{"formula": "β-SiC", "case": "B-for-C substitution next to H at an interstitial site, most favourable atomic arrangement for each defect charge", "xc": "DD-r²SCAN", "remark": "not checked against measurements", "defect relaxation volume for q = 0 [Å³]": 6.3, "minimum dE_f/dε over defect orientations for biaxial tensile strain in the (001) plane, charge state 0 [meV/%]": -173, "maximum dE_f/dε over defect orientations for biaxial tensile strain in the (001) plane, charge state 0 [meV/%]": -101, "dE_f/dε for uniaxial stress ∥ [110] (ε > 0 in tension, q = 0, min. over orientations) [meV/%]": -103, "highest slope of formation energy vs. tensile strain among defect orientations, uniaxial stress along [110], charge 0 [meV/%]": -53}
{"formula": "baddeleyite-type HfO2", "case": "Si at an interstitial site, in the lowest-energy configuration along its migration path", "xc": "DFT-PBEsol", "remark": "not checked against measurements", "relaxation volume for q = +4, E_F at the VBM [Å³]": 6.5, "ΔV_rel (q = +4, E_F = E_C) [Å³]": 12.4}